First-principles data

PET-MAD-S 1.6 (machine-learned potential) run on Ga5B3Sb8 (space group R3m) finished: elastic constant C44 = 35.87 GPa, Poisson's ratio (Hill average) = 0.239, Vickers hardness (empirical estimate) = 5.889 GPa, longitudinal speed of sound in a polycrystal = 4.463 km/s, transverse speed of sound in a polycrystal = 2.612 km/s, elastic Debye temperature = 296.5 K
MACE-MPA-0 (machine-learned potential) run on HfTiNbGa (space group P4mm) finished: elastic constant C44 = 67.97 GPa, Poisson's ratio (Hill average) = 0.336, longitudinal speed of sound in a polycrystal = 4.642 km/s, transverse speed of sound in a polycrystal = 2.307 km/s, elastic Debye temperature = 292.9 K